DFT results

When the unimolecular decomposition of SnClI3(g) to SnClI2(g) and I(g) is calculated with CCSD(T)//ωB97X-D3(BJ) (remark: not checked against measurements), the BDE(0 K) is 2.30 eV.